{"compound": "atomistic model 2 of the all-amorphous HfO₂-on-SiO₂ stack", "system": "O atom (bonded to 1 Si at 1.61 Å and 1 Hf at 1.95 Å with an angle of 145°; 0.7 Å into the amorphous HfO2 from the interface) in a stack", "method": "PBEsol ΔSCF on HSE06 geometries", "remark": "atoms' shifts narrowly missed their lab check; one small model of the interface", "O 1s XPS peak shift towards higher binding energy from the average position inside the amorphous HfO₂ [eV]": -0.15, "O 1s binding-energy shift in the initial-state approximation, referenced to the mean line inside the amorphous HfO₂ layer [eV]": -0.79, "O 1s binding-energy shift due to final-state effects (reference: average line inside the amorphous HfO₂ film) [eV]": 0.64}
{"compound": "non-crystalline InGaZnO₄", "system": "O atom (neighbours Ga at 1.80 Å (which has 4 O), Zn at 1.86 Å (4 O), Zn at 1.94 Å (4 O); 2.52 Å from the defect) at an O vacancy (charge +2; the missing O was bonded to 1 In, 1 Ga and 1 Zn; nearest metals In at 1.7 Å, Zn at 2.1 Å, Zn at 3.0 Å, Ga at 3.1 Å and Ga at 3.4 Å)", "method": "HSE06 ΔSCF on r2SCAN geometries", "remark": "not checked against measurements; a learned potential made the glass; includes a lasting rearrangement of the glass; without the cell's charged background, about 0.2 eV higher per unit of positive charge", "EB(O 1s) − ⟨EB(O 1s, defect-free film)⟩ [eV]": -0.06}
{"compound": "a-HfO₂ on a-InGaZnO₄", "system": "O atom (bonded to 1 Zn at 1.92 Å and 2 In at 2.06 to 2.10 Å; 3.2 Å from the defect's centre; 4.6 Å into the amorphous InGaZnO4 from the interface) at an O vacancy (charge 0; 5.2 Å into the amorphous InGaZnO4 from the interface) in a stack", "method": "HSE06 ΔSCF", "remark": "atoms' shifts narrowly missed their lab check; one small model of the interface", "core-level shift (CLS) of O 1s from its mean binding energy inside the pristine (defect-free) amorphous InGaZnO₄ [eV]": -1.09}
{"compound": "Al2O3 on cation-terminated In0.5Ga0.5As(001)", "system": "O atom (bonded to 3 Al at 1.80 to 2.04 Å and 1 In at 2.15 Å; 4.6 Å from the defect's centre; 1.4 Å into the amorphous Al2O3 from the interface) at an O vacancy (charge +2; 4.5 Å into the amorphous Al2O3 from the interface) in a stack", "method": "r2SCAN ΔSCF on HSE06 geometries", "remark": "atoms' shifts narrowly missed their lab check; one small model of the interface; the alloy is an ordered stand-in", "core-level shift (CLS) of O 1s from its mean binding energy inside the pristine (defect-free) amorphous Al₂O₃ [eV]": 0.73}
{"compound": "beta-gallium oxide", "space_group": "C2/m, no. 12", "system": "magnesium-vacancy pair (Mg(Ga)–V(O)), charge -1, on the O site with 3 Ga at 1.84 to 1.94 Å and the Ga site with 6 O at 1.94 to 2.07 Å, atom: O with 2 Ga at 1.81 to 1.91 Å and 1 Mg at 1.97 Å, 2.0 Å from the defect", "method": "HSE06 ΔSCF on r2SCAN geometries", "remark": "such values missed their lab check", "O 1s XPS chemical shift vs. the equivalent site in the defect-free crystal [eV]": -0.80, "O 1s core-level binding energy shift relative to the average over O sites in the perfect crystal [eV]": -1.03}
{"compound": "dielectric stack of HfO₂ on nitrided SiO₂ on the (001) surface of silicon", "system": "O atom (bonded to 1 Si at 1.62 Å and 1 Hf at 1.97 Å with an angle of 129°; 1.0 Å into the amorphous HfO2 from the SiO2/HfO2 interface nearest the channel's lower face) in a stack", "method": "r2SCAN ΔSCF on HSE06 geometries", "remark": "atoms' shifts narrowly missed their lab check; one small model of the interface; a final state kept from drawing electrons into an empty level; includes this model's interface dipole", "ΔEB(O 1s) relative to the average inside the amorphous SiO₂ on the upper channel face [eV]": -0.76}
{"compound": "SiO₂ on (001) silicon (model 3)", "system": "O atom (bonded to 3 Si at 1.75 to 1.82 Å; 2.1 Å from the defect's centre; 2.1 Å into the Si from the interface) at a regular Si-Si bond with added H (charge +1; 1.1 Å into the Si from the interface) in a stack", "method": "HSE06 ΔSCF", "remark": "atoms' shifts narrowly missed their lab check; one small model of the interface; the named bond stays whole, and another breaks", "O 1s BE shift vs. the same atom without the defect [eV]": 2.17}
{"compound": "amorphous In-Ga-Zn-O (In:Ga:Zn = 3:1:2)", "system": "O atom (neighbours Ga at 1.87 Å (which has 4 O), Zn at 1.97 Å (4 O), In at 2.13 Å (5 O)), defect-free, quenched sample 5", "method": "HSE06 ΔSCF on r2SCAN geometries", "remark": "not checked against measurements; a learned potential made the glass", "EB(O 1s) − ⟨EB(O 1s, defect-free film)⟩ [eV]": -0.17}
{"compound": "a-HfO₂ on a-Al₂O₃", "system": "O atom (bonded to 1 Al at 1.74 Å and 2 Hf at 2.07 to 2.12 Å; 2.3 Å from the defect's centre; 0.5 Å into the amorphous Al2O3 from the interface) at an O vacancy (charge 0; 1.9 Å into the amorphous Al2O3 from the interface) in a stack", "method": "PBEsol ΔSCF on HSE06 geometries", "remark": "atoms' shifts narrowly missed their lab check; one small model of the interface", "O 1s BE shift vs. the same atom without the defect [eV]": 0.15, "initial-state contribution to the O 1s core-level shift relative to the same atom without the defect [eV]": 0.23, "O 1s ΔBE, final-state part (with defect minus without, same atom) [eV]": -0.08}
{"compound": "zincite (zinc oxide)", "system": "mercury substituting for zinc, charge 0, atom: O with 3 Zn at 1.96 Å and 1 Hg at 2.24 Å, 2.2 Å from the defect", "method": "HSE06 ΔSCF on r2SCAN geometries", "remark": "such values missed their lab check", "O 1s core-level shift relative to the perfect crystal [eV]": -0.23}
{"compound": "bare Mo(110)", "system": "O atom (in C5H13O2Si; bonded to C and Si) of reacted Si(nPr)(OMe)3 (split into C5H13O2Si (on Mo) and CH3O (on Mo)), coverage 0.65 per nm²", "method": "RPBE ΔSCF on r2SCAN+rVV10 geometries", "remark": "not checked against measurements; other products may be lower", "core-level O 1s binding-energy shift (relative to O bonded to C and Si in gaseous Si(nPr)(OMe)3, after adding the adsorbate-free surface's work function) [eV]": -1.03}
{"compound": "amorphous SiO₂ with a surface Si-CH₃ density of 4.1 nm⁻²", "system": "O atom (in a molecule with no bond to the surface; bonded to C and Hf) of intact adsorbed Hf(MeCp)2Me(OMe), coverage 0.69 per nm²", "method": "PBEsol ΔSCF on r2SCAN+rVV10 geometries", "remark": "not checked against measurements; one small patch, and a learned potential made the glass", "core-level O 1s binding-energy shift (relative to O bonded to C and Hf in gaseous Hf(MeCp)2Me(OMe)) [eV]": -0.80}
{"compound": "bare NiSi (010) substrate (Pnma axes, b < a, c)", "system": "O atom (bonded to 2 Si of the surface) of reacted N2O (split into N2 (on Ni) and O (on Si)), coverage 0.89 per nm²", "method": "PBEsol ΔSCF on r2SCAN+rVV10 geometries", "remark": "not checked against measurements; the thin slab distorts; the surface is metastable, as it has a lower form; other products may be lower", "O 1s binding energy shift relative to O bonded to N in gas-phase N₂O (work function of the adsorbate-free surface added) [eV]": -6.50}
{"compound": "HfZrO₄ (HZO)", "space_group": "Pc, no. 7", "system": "magnesium-nitrogen pair (Mg(Hf)–N(O)), polar orthorhombic phase, Hf and Zr in alternate (001) planes, charge +3, on the O site with 2 Hf at 2.04 to 2.13 Å and 1 Zr at 2.17 Å, atom: O with 1 N at 1.27 Å, 1 Mg at 2.16 Å and 1 Zr at 2.43 Å, 1.3 Å from the defect", "method": "r2SCAN ΔSCF", "remark": "such values missed their lab check; less sure, as charge may have moved towards the hole", "O 1s XPS chemical shift vs. the equivalent site in the defect-free crystal [eV]": 4.25, "O 1s core-level binding energy shift relative to the average over O sites in the perfect crystal [eV]": 4.03, "final-state term of the O 1s CLS (referenced to the equivalent site in the defect-free bulk) [eV]": -0.30}
{"compound": "amorphous In-Ga-Zn-O (In:Ga:Zn = 5:1:3)", "system": "O atom (neighbours Ga at 1.89 Å (which has 4 O), Zn at 2.02 Å (4 O), In at 2.24 Å (6 O), In at 2.42 Å (5 O); 2.7 Å from the defect) at an O vacancy (charge 0; the missing O was bonded to 4 In; nearest metals In at 1.7 Å, In at 1.9 Å, In at 2.1 Å, In at 2.6 Å and Zn at 3.2 Å)", "method": "LAK ΔSCF on r2SCAN geometries", "remark": "not checked against measurements; a learned potential made the glass; it may ionize in a larger cell", "EB(O 1s) − ⟨EB(O 1s, defect-free film)⟩ [eV]": -0.08}
{"compound": "hydroxylated (0001) surface of α-Al₂O₃ with a bridging OH density of 15.3 nm⁻²", "system": "O atom (in CH3O3S; bonded to S; accepting 2 H bonds from O; one of 2 alike) of the adsorbed product of the step OH* + MeSO3H → O3SMe* + H2O, coverage 0.73 per nm²", "method": "r2SCAN ΔSCF on r2SCAN+rVV10 geometries", "remark": "not checked against measurements; the product may have lower forms", "O 1s core-electron binding energy (CEBE) shift referenced to O attached to S in an isolated CH3SO3H molecule [eV]": -2.13, "initial-state part of the O 1s shift (relative to O bonded to S in gaseous MeSO3H) [eV]": -0.92, "final-state (screening) part of the O 1s shift (relative to O bonded to S in gaseous MeSO3H) [eV]": -1.21}